Simulation summary

rhombohedral TiNiSi4 (titanium nickel silicide) (R-3m), [11-20] axis strained uniaxially by +0.5% by r2SCAN -> density of states within about 0.2 eV of the Fermi level 0.313 states/eV per atom
orthorhombic NbOSe (Cmmm) by WC -> density of states within about 0.2 eV of the Fermi level 0.555 states/eV per atom
Ag2Cu2Al3 (I4mm), -0.5% biaxial strain in the (001) plane by r2SCAN -> density of states within about 0.2 eV of the Fermi level 0.181 states/eV per atom, energy relative to the unstrained cell 0.223 meV/atom, mean in-plane stress, positive in tension -0.519 GPa
monoclinic Pt5CoSi2Ge (Pm) by PBEsol -> density of states within about 0.2 eV of the Fermi level 0.546 states/eV per atom, spin polarisation near the Fermi level -29.29 %, largest spin moment on one atom 0.405 μB
tetragonal intermetallic LaIn2Sn (P4/mmm), +1.5% (110) biaxial strain, out-of-plane dimension fixed by TPSS (remark: doubtful: the k-mesh, or the interpolation on it, may be too coarse) -> density of states within about 0.2 eV of the Fermi level 0.634 states/eV per atom, mean Fermi velocity 4.837 10⁵ m/s
monoclinic ordered Ba0.5Ca0.5Sb2 (Pm), (100)-plane biaxial strain: -3% by PW91 -> density of states within about 0.2 eV of the Fermi level 0.252 states/eV per atom
tetragonal LaYNi2O6 (lanthanum yttrium nickel oxide) (P4/mmm) by PBE -> density of states within about 0.2 eV of the Fermi level 0.239 states/eV per atom
monoclinic NaNiSe2 (sodium nickel selenide) (C2/c) by PBE -> density of states within about 0.2 eV of the Fermi level 0.769 states/eV per atom
double perovskite Ba2LiOsO6, (111)-plane biaxial strain: +1.5% by PBE -> density of states within about 0.2 eV of the Fermi level 0.491 states/eV per atom, spin polarisation near the Fermi level 39.54 %, largest spin moment on one atom 0.369 μB, energy relative to the unstrained cell 3.031 meV/atom, mean in-plane stress, positive in tension 2.551 GPa
tetragonal PbTi2SnSe6 (lead titanium tin selenide) (P4/mmm) by PW91 (remark: doubtful) -> density of states within about 0.2 eV of the Fermi level 0.472 states/eV per atom
Re3Mn3In2C2 (P-4m2), -3% biaxial strain in the (001) plane by PBE (remark: not the ground state) -> density of states within about 0.2 eV of the Fermi level 0.791 states/eV per atom, spin polarisation near the Fermi level -5.10 %, largest spin moment on one atom 2.026 μB
cubic Pb2HfRuO6 (lead hafnium ruthenium oxide) (Fm-3m), [110] axis strained uniaxially by +2.25% by r2SCAN -> density of states within about 0.2 eV of the Fermi level 0.272 states/eV per atom, spin polarisation near the Fermi level -100 %, largest spin moment on one atom 1.427 μB
monoclinic intermetallic ScNb3 (P2/m), [100] axis strained uniaxially by -3% by PBEsol -> density of states within about 0.2 eV of the Fermi level 1.283 states/eV per atom, uniaxial stress, positive in tension -2.448 GPa
hcp elemental tin by LDA -> density of states within about 0.2 eV of the Fermi level 0.562 states/eV per atom
hexagonal TaWSe4 (tantalum tungsten selenide) (P-6m2) by r²SCAN+rVV10 -> density of states within about 0.2 eV of the Fermi level 0.408 states/eV per atom
monoclinic Pd2GeBi (Cm) by PBE -> density of states within about 0.2 eV of the Fermi level 0.355 states/eV per atom
orthorhombic Ga3PBiSb (Imm2) by PBE (remark: doubtful) -> density of states within about 0.2 eV of the Fermi level 0.057 states/eV per atom
cubic intermetallic LiMgIn2 (F-43m), at 1.5 gigapascals by optB88-vdW -> density of states within about 0.2 eV of the Fermi level 0.491 states/eV per atom, mean Fermi velocity 9.446 10⁵ m/s
orthorhombic intermetallic TaW4 (Fmmm) by PBE -> density of states within about 0.2 eV of the Fermi level 0.387 states/eV per atom
hexagonal ZnAl2GeO6 (P-6m2), at 1.5 gigapascals by r²SCAN+D3(BJ) -> density of states within about 0.2 eV of the Fermi level 0.072 states/eV per atom
rock salt indium(II) selenide (Fm-3m) by LDA -> density of states within about 0.2 eV of the Fermi level 0.473 states/eV per atom
In2AlAsSb2 (F222) by LDA -> density of states within about 0.2 eV of the Fermi level 0.397 states/eV per atom
orthorhombic intermetallic W3Al (Immm) by PBEsol -> density of states within about 0.2 eV of the Fermi level 0.674 states/eV per atom, mean Fermi velocity 3.979 10⁵ m/s
NbWAsP3 (Cm), +1.2% biaxial strain in the (001) plane by PBE -> density of states within about 0.2 eV of the Fermi level 0.435 states/eV per atom